orthorhombic VBiO4 [Cmcm, orthorhombic] by PBE → net magnetization 0.00 μB/atom